## low-temperature monoclinic BaBiO3 (P21/c), +3.6% shear strain between [010] and [100]
HSE06 results
calculated lowest direct band-gap energy E_dir: 1.564 eV